Simulation summary

When Hf2CN (R-3m) is calculated with LDA, the density of states within about 0.2 eV of the Fermi level is 0.223 states/eV per atom and the mean Fermi velocity is 9.149 10⁵ m/s.

We ran LDA on FeCoNi2 (Cm) (biaxial ε_∥ = +1%, (001) plane) (remark: doubtful) and found that its density of states within about 0.2 eV of the Fermi level is 1.055 states/eV per atom, its mean Fermi velocity is 2.550 10⁵ m/s, its spin polarisation near the Fermi level is -54.89 %, its largest spin moment on one atom is 2.379 μB and its energy relative to the unstrained cell is 2.331 meV/atom.

When Ti2P2As3I3 (Cm) (+1.5% uniaxial strain parallel to [010]) is calculated with PBE, the density of states within about 0.2 eV of the Fermi level is 0.437 states/eV per atom.

We ran optB88-vdW on TaWSSe3 (P3m1) and found that its density of states within about 0.2 eV of the Fermi level is 0.438 states/eV per atom.